First-principles data

- Sn at the Σ9 (114)[1-10] symmetric tilt grain boundary in bcc Mo, one solute atom per 0.84 nm²: DFT (r2SCAN) (remark: this method missed its lab check) segregation energy from a substitutional site in bulk Mo (negative if bound) (most stable site) -1.23 eV